Computed values

At the SCAN level, an ultrathin sheet of cadmium chloride shows an electron affinity χ of 3.76 eV.

At the GFN1-xTB (tight binding) level, pilsenite (Bi₄Te₃) (+1.5% equibiaxial strain in (0001)) shows an E(ε) − E(0) of 2.319 meV atom⁻¹ and a half-trace of the in-plane stress tensor (compression negative) of 0.819 GPa.